- Ti2CBi (R-3m, #166): r²SCAN ε1 at 633 nm -4.8, imaginary part of the relative permittivity at 633 nm 21
- Ti8Cu3Zn (P4/mmm): r²SCAN ε1 at 633 nm 0.00, imaginary part of the relative permittivity at 633 nm 28
- NiCoSi4 (P4/mmm, #123): r²SCAN ε1 at 633 nm 7.0, imaginary part of the relative permittivity at 633 nm 6.8
- SrPt5Ge2 (Immm): r²SCAN ε1 at 633 nm -0.99, imaginary part of the relative permittivity at 633 nm 21
- SrPdAgSb2 (P4/nmm): r²SCAN ε1 at 633 nm -1.5, imaginary part of the relative permittivity at 633 nm 5.4
- Rh2HfGe (I4/mmm): r²SCAN ε1 at 633 nm 6.6, imaginary part of the relative permittivity at 633 nm 27
- Zn4Au2AgCa (R-3m, #166): r²SCAN ε1 at 633 nm -17, imaginary part of the relative permittivity at 633 nm 16
- Cu4Mg2Sr3 (C2/m, #12): r²SCAN ε1 at 633 nm -11, imaginary part of the relative permittivity at 633 nm 8.4
- ZrTeSe (P3m1, #156): r2SCAN+rVV10 ε1 at 633 nm -2.8, imaginary part of the relative permittivity at 633 nm 12
- Zn2PdNb (P4/mmm, #123): r²SCAN ε1 at 633 nm -5.5, imaginary part of the relative permittivity at 633 nm 12
- BiCa2O4 (Pbam, #55): r²SCAN ε1 at 633 nm 4.5, imaginary part of the relative permittivity at 633 nm 0.05
- ReTbBa2O6 (Fm-3m, #225): r²SCAN ε1 at 633 nm 2.7, imaginary part of the relative permittivity at 633 nm 0.06
- Ca2YZn4Si4 (Immm): r²SCAN ε1 at 633 nm 8.9, imaginary part of the relative permittivity at 633 nm 15
- Al2Ca3 (C2/c, #15): r²SCAN ε1 at 633 nm -9.1, imaginary part of the relative permittivity at 633 nm 13
- VCuZn2 (P4/mmm): r²SCAN ε1 at 633 nm 2.8, imaginary part of the relative permittivity at 633 nm 24
- MoW2V (P4/mmm, #123): r²SCAN ε1 at 633 nm -2.0, imaginary part of the relative permittivity at 633 nm 25
- Ba5Si4 (C2/m, #12): r²SCAN ε1 at 633 nm 6.3, imaginary part of the relative permittivity at 633 nm 13
- Al6AgPd5 (P2/m, #10): r²SCAN ε1 at 633 nm -5.7, imaginary part of the relative permittivity at 633 nm 1.6
- Ga4ZrSc2 (I4/mmm, #139): r²SCAN ε1 at 633 nm 2.5, imaginary part of the relative permittivity at 633 nm 19
- Ba4Pt2I (R-3m): r2SCAN+rVV10 ε1 at 633 nm -0.74, imaginary part of the relative permittivity at 633 nm 3.5
- Zn7La6 (R-3m, #166): r²SCAN ε1 at 633 nm -16, imaginary part of the relative permittivity at 633 nm 24
- GaCu5Pt6 (Immm, #71): r²SCAN ε1 at 633 nm -5.6, imaginary part of the relative permittivity at 633 nm 16
- NiAu5Zn4 (P4/mmm): r²SCAN ε1 at 633 nm -18, imaginary part of the relative permittivity at 633 nm 13
- Rh3NdC (Pm-3m, #221): r²SCAN ε1 at 633 nm 16, imaginary part of the relative permittivity at 633 nm 20
- Ga5Zn2Ag5 (C2/m, #12): r²SCAN ε1 at 633 nm -24, imaginary part of the relative permittivity at 633 nm 23
- AlWFe2 (P4/mmm, #123): r²SCAN ε1 at 633 nm 5.3, imaginary part of the relative permittivity at 633 nm 18
- Ca3MgZn3 (P21/m): r²SCAN ε1 at 633 nm -12, imaginary part of the relative permittivity at 633 nm 8.6
- SnNiTi10Sb4 (I422, #97): r²SCAN ε1 at 633 nm 1.1, imaginary part of the relative permittivity at 633 nm 14
- Mg5Au4Ge (P4/mmm): r²SCAN ε1 at 633 nm -28, imaginary part of the relative permittivity at 633 nm 11
- ordered LaTe0.8S0.2 (I4/mmm, #139): r2SCAN+rVV10 ε1 at 633 nm 0.47, imaginary part of the relative permittivity at 633 nm 3.6
- niobium-germanium (I-4, #82): r²SCAN ε1 at 633 nm 0.58, imaginary part of the relative permittivity at 633 nm 26
- CuPd8Sb2 (Immm, #71): r²SCAN ε1 at 633 nm -6.8, imaginary part of the relative permittivity at 633 nm 19